{"compound": "amorphous SiO2 with 4.1×10¹⁴ OH/cm²", "system": "reaction O-H* + Mo(cht)(CO)3 → O-Mo(CO)3(cht·H)* (Mo(cht)(CO)3 = tricarbonyl(cycloheptatriene)molybdenum), supercell area 1.45 nm², p_gas = 10 Pa", "method": "transition-state theory on ωB97M-V//r2SCAN+rVV10", "remark": "r2SCAN+rVV10 missed its lab check on sticking probabilities; a lower path may exist; one patch of a glass that a learned potential made; the product can fall back, so it assumes a further step that takes 1 s; the slab has a lower form", "common logarithm of the net per-site reaction rate in s⁻¹ at 150 °C, competition from other reactions ignored": -1.5, "common logarithm of the net per-site reaction rate in s⁻¹ at 250 °C, competition from other reactions ignored": -2.8, "common logarithm of the net per-site reaction rate in s⁻¹ at 350 °C, competition from other reactions ignored": -4.6, "common logarithm of the net per-site reaction rate in s⁻¹ at 450 °C, competition from other reactions ignored": -5.9}